{"formula": "SiF4 adsorbate on a bare silicon (100) substrate, p(2×2) buckled-dimer surface", "case": "coverage 0.85 per nm², reacted: split into SiF3 (on Si) and F (on Si), 1 Si-F bond opened", "xc": "r2SCAN+rVV10", "remark": "this method missed its lab check; other products may be lower", "reactive adsorption energy from the gas (negative if exothermic) [eV]": -1.81}
{"formula": "EtSH adsorbed on dried amorphous SiO2, with strained, exposed Si and 1.4 free OH per nm²", "case": "coverage 0.69 per nm², reacted: split into C2H5S (on Si) and H (on O), 1 S-H bond opened", "xc": "ωB97M-V//r2SCAN+rVV10", "remark": "the same calculation in r2SCAN+rVV10 missed its lab check; one small patch, and a learned potential made the glass; the surface is metastable, as it has a lower form; other products may be lower", "reactive adsorption energy from the gas (negative if exothermic) [eV]": -1.16}